Calculated properties

With rev-vdW-DF2, we obtain for the cubic MgBa2H6 (1 1 1) surface (space group Fm-3m) (18.4 Å thick film) an electron affinity of 1.5 eV.
Calculations on a two-dimensional structure of 16H polytype of CdI2 (space group P63mc) (thickness 1 layer) with r²SCAN+D3(BJ) yield an electron affinity of 3.7 eV.
Calculations on the cubic CrNaF6 (0 0 1) surface (space group Fm-3m) (4.1 Å thick film) with DFT-HSE06 yield an electron affinity of 7.1 eV.
With DFT-HSE06, we obtain for a (10-10) film of PbSnS2 (about 8 Å thick ({211} on the underlying cubic axes), with Sr for the outermost Pb) an electron affinity of 2.7 eV.
Calculations on the orthorhombic TlK2Cl3 (0 0 1) surface (space group Immm) (13.3 Å thick film) with HISS yield an electron affinity of 1.0 eV.
With r²SCAN+D3(BJ)+SOC, we obtain for the monoclinic AlGa5N3Sb3 (0 1 0) surface (space group Cm) (16.7 Å thick film) an electron affinity of 4.0 eV.
With MS-PBEl, we obtain for the (110) surface of GaTaO4 (space group C2/m) (3.6 Å film) an electron affinity of 3.2 eV.
Calculations on a thin film exposing the (11-20) face of CrMgRbBr6 (~10 Å thick, outermost Br replaced by I) with DFT-HSE06 yield an electron affinity of 5.1 eV.
With DFT-HSE06, we obtain for the monoclinic SrCO3 (0 1 0) surface (space group P21/m) (10.1 Å thick film) an electron affinity of 1.6 eV.
Calculations on the (001) surface of Rb2PdH2 (space group I4/mmm) (6.3 Å film) with DFT-r2SCAN yield an electron affinity of 0.4 eV.
With DFT (LDA), we obtain for the tetragonal ordered HgS0.5Se0.5 (1 1 0) surface (space group I-42d) (12.7 Å thick film) an electron affinity of 5.1 eV.
With WC, we obtain for the (100) surface of Mg2Zn3Se5 (space group I-4m2) (4.1 Å film) an electron affinity of 3.1 eV.
With HSE06+D3, we obtain for a sheet of ZrTiS4 (space group P2/m) (2 layers) an electron affinity of 5.5 eV.
With DFT-HSE06, we obtain for the monoclinic HgTlLiTe2 (1 1 0) surface (space group C2/m) (8.6 Å thick film) an electron affinity of 3.3 eV.
Calculations on Ti substituting for Hf in a sheet of HfS2 (11.1% Ti) with rev-vdW-DF2 yield an electron affinity of 5.7 eV.
With DFT-PBEsol, we obtain for the monoclinic TlRbO (0 1 0) surface (space group C2/m) (11.0 Å thick film) an electron affinity of 1.9 eV.
With DFT-HSE06, we obtain for the orthorhombic AlBiO3 (1 0 0) surface (space group Pnma) (5.4 Å thick film) an electron affinity of 1.7 eV.
Calculations on a two-dimensional structure of monoclinic Ge2PtSe2Te2 (space group C2/m) (layer count 2) with TASK yield an electron affinity of 4.5 eV.
Calculations on the orthorhombic Cd2OSe (1 1 0) surface (space group Cmc21) (3.6 Å thick film) with DFT (LDA) yield an electron affinity of 4.0 eV.
Calculations on the tetragonal ordered CdSe0.8Te0.2 (1 0 0) surface (space group I-4) (19.5 Å thick film) with HSE03 yield an electron affinity of 4.7 eV.
Calculations on the monoclinic Zn3MgSeTe3 (0 1 0) surface (space group Cm) (10.7 Å thick film) with DFT-r2SCAN yield an electron affinity of 3.3 eV.
With DFT-r2SCAN, we obtain for the (11-20) surface of PbSnSSe (space group R3m) (10.5 Å film) (remark: doubtful: the cells may differ in a second way, such as a distortion that only some of them made, so their differences needn't come from the stated change) an electron affinity of 3.7 eV.
With DFT-r2SCAN, we obtain for the (100) surface of MgHg2Zn2Te5 (space group Imm2) (4.4 Å film) an electron affinity of 3.4 eV.
With HISS, we obtain for the orthorhombic ZnSrOTe (1 0 0) surface (space group Cmc21) (4.2 Å thick film) an electron affinity of 2.3 eV.
Calculations on the orthorhombic Pd3Cs2S4 (1 1 0) surface (space group Fmmm) (5.4 Å thick film) with DFT-PBEsol yield an electron affinity of 3.2 eV.
Calculations on the trigonal RbGeSbBr6 (11-20) surface (space group P312) (10.8 Å thick film) with HLE16 yield an electron affinity of 5.3 eV.
Calculations on the orthorhombic CuKO2 (1 0 0) surface (space group Cmcm) (4.5 Å thick film) with HSEsol yield an electron affinity of 1.6 eV.
Calculations on the (010) surface of LuSeO3Cl (space group Pnma) (10.2 Å film) with HISS yield an electron affinity of 2.2 eV.
Calculations on the orthorhombic SnGeSSe (1 0 0) surface (space group Pmmn) (4.0 Å thick film) with DFT-PBEsol yield an electron affinity of 3.8 eV.
With DFT-HSE06, we obtain for the rhombohedral BiKTe2 (11-20) surface (space group R-3m) (9.0 Å thick film) an electron affinity of 2.9 eV.
With HSE06+D3, we obtain for a two-dimensional structure of monoclinic Sb2SeTe2 (space group P2/m) (layer count 3) an electron affinity of 4.5 eV.
Calculations on the (100) surface of Cs4RhO4 (space group I4/m) (12.9 Å film) with r²SCAN+D3(BJ) (remark: not the ground state) yield an electron affinity of 1.0 eV.